{"compound": "ZrSiO4", "space_group": "I4_1/amd, no. 141", "system": "vacancy–lanthanum defect pair (V_O–La_Zr), most favourable atomic arrangement for each defect charge", "method": "HSE06", "remark": "not checked against measurements", "transition level above the valence band top at a hydrostatic volume change of -1.5% (+1/-1) [eV]": 3.678, "transition level above the valence band top at a hydrostatic volume change of +1.5% (+1/-1) [eV]": 3.714, "transition level above the valence band top at -2% biaxial strain in the (001) plane (+1/-1) [eV]": 3.736, "transition level above the valence band top at +2% biaxial strain in the (001) plane (+1/-1) [eV]": 3.667, "transition level above the valence band top at -1% strain under uniaxial stress along [100] in the most favourable orientation (+1/-1) [eV]": 3.694, "transition level above the valence band top at +1% strain under uniaxial stress along [100] in the most favourable orientation (+1/-1) [eV]": 3.688}
{"compound": "4H-SiC", "system": "gallium–fluorine defect pair (Ga_Si–F_C), most favourable atomic arrangement for each defect charge", "method": "HSE06", "remark": "not checked against measurements", "transition level above the valence band top at a hydrostatic volume change of -1.5% (+2/0) [eV]": 1.597, "transition level above the valence band top at a hydrostatic volume change of +1.5% (+2/0) [eV]": 1.578, "transition level above the valence band top at -2% biaxial strain in the (001) plane (+2/0) [eV]": 1.368, "transition level above the valence band top at +2% biaxial strain in the (001) plane (+2/0) [eV]": 1.595, "transition level above the valence band top at -1% strain under uniaxial stress along [100] in the most favourable orientation (+2/0) [eV]": 1.457, "transition level above the valence band top at +1% strain under uniaxial stress along [100] in the most favourable orientation (+2/0) [eV]": 1.550}
{"compound": "α-quartz SiO2", "space_group": "P3221", "system": "Ge on Si's site next to interstitial O, in its lowest form at each charge", "method": "HSE06", "remark": "the supercell may bias an open shell's anisotropy; not checked against measurements", "transition level above the valence band top at a hydrostatic volume change of -1.5% (0/-1) [eV]": 3.867, "transition level above the valence band top at a hydrostatic volume change of +1.5% (0/-1) [eV]": 3.882, "transition level above the valence band top at -2% biaxial strain in the (001) plane (0/-1) [eV]": 3.890, "transition level above the valence band top at -1% strain under uniaxial stress along [100] in the most favourable orientation (0/-1) [eV]": 3.873, "transition level above the valence band top at +1% strain under uniaxial stress along [100] in the most favourable orientation (0/-1) [eV]": 3.854}
{"compound": "sapphire (Al2O3)", "system": "zinc–nitrogen defect pair (Zn_Al–N_O), most favourable atomic arrangement for each defect charge", "method": "HSE06", "remark": "the supercell may bias an open shell's anisotropy; not checked against measurements", "transition level above the valence band top at a hydrostatic volume change of -1.5% (0/-1) [eV]": 2.046, "transition level above the valence band top at a hydrostatic volume change of +1.5% (0/-1) [eV]": 2.043, "transition level above the valence band top at -2% biaxial strain in the (001) plane (0/-1) [eV]": 2.059, "transition level above the valence band top at +2% biaxial strain in the (001) plane (0/-1) [eV]": 1.848, "transition level above the valence band top at -1% strain under uniaxial stress along [100] in the most favourable orientation (0/-1) [eV]": 2.057, "transition level above the valence band top at +1% strain under uniaxial stress along [100] in the most favourable orientation (0/-1) [eV]": 2.029}
{"compound": "diamond cubic Si", "space_group": "Fd-3m", "system": "Bi on Si's site next to Te on Si's site, in its lowest form at each charge", "method": "HSE06", "transition level above the valence band top at a hydrostatic volume change of -1.5% (+1/0) [eV]": 1.020, "transition level above the valence band top at a hydrostatic volume change of +1.5% (+1/0) [eV]": 1.051, "transition level above the valence band top at -2% biaxial strain in the (001) plane in the most favourable orientation (+1/0) [eV]": 0.868, "transition level above the valence band top at -1% strain under uniaxial stress along [110] in the most favourable orientation (+1/0) [eV]": 0.954, "transition level above the valence band top at +1% strain under uniaxial stress along [110] in the most favourable orientation (+1/0) [eV]": 1.002}
{"compound": "wurtzite AlN", "space_group": "P6_3mc, no. 186", "system": "nitrogen–yttrium defect pair (N_i–Y_Al), most favourable atomic arrangement for each defect charge", "method": "HSE06", "remark": "not checked against measurements", "transition level above the valence band top at a hydrostatic volume change of -1.5% (0/-1) [eV]": 2.601, "transition level above the valence band top at a hydrostatic volume change of +1.5% (0/-1) [eV]": 2.581, "transition level above the valence band top at -2% biaxial strain in the (001) plane (0/-1) [eV]": 2.815, "transition level above the valence band top at +2% biaxial strain in the (001) plane (0/-1) [eV]": 2.388, "transition level above the valence band top at -1% strain under uniaxial stress along [100] in the most favourable orientation (0/-1) [eV]": 2.641, "transition level above the valence band top at +1% strain under uniaxial stress along [100] in the most favourable orientation (0/-1) [eV]": 2.557}
{"compound": "HfZrO4", "space_group": "Pc, no. 7", "system": "yttrium–tantalum defect pair (Y_Hf–Ta_Hf), ordered alloy, lowest-energy configuration for each charge state", "method": "HSE06", "remark": "the supercell may bias an open shell's anisotropy; its two charges lie on unlike sites or axes; not checked against measurements", "transition level above the valence band top at a hydrostatic volume change of -1.5% (0/-1) [eV]": 4.899, "transition level above the valence band top at a hydrostatic volume change of +1.5% (0/-1) [eV]": 4.830, "transition level above the valence band top at -2% biaxial strain in the (001) plane (0/-1) [eV]": 4.896, "transition level above the valence band top at +2% biaxial strain in the (001) plane (0/-1) [eV]": 4.856, "transition level above the valence band top at -1% strain under uniaxial stress along [100] (0/-1) [eV]": 4.841, "transition level above the valence band top at +1% strain under uniaxial stress along [100] (0/-1) [eV]": 4.878}